First-principles data

crystal  symmetry  method  volume [Å³ per atom]
CoNi2Si3  P4/mmm  DFT-r2SCAN  10.7
AgScSrTe3  Cmcm, No. 63  DFT-r2SCAN  29.5
Sc3AsSeS  Imm2  PET-OMAD-S (machine-learned potential)  18.8
Sn2Ag2SiGe3Te8  C2/m, No. 12  SevenNet-l3i5 (machine-learned potential)  27.7
Ga3Ir3Ti2HfCa3  Imm2, No. 44  DFT-r2SCAN  17.0
Cu6PdPt5  P2/m, No. 10  r2SCAN+D3(BJ)-ATM  13.4
CoFeSn2Zr2  P42_12, No. 90  DFT-PBEsol  17.3
CaV2O6 (calcium metavanadate)  C2/c, No. 15  CHGNet 0.3.0 (machine-learned potential)  17.0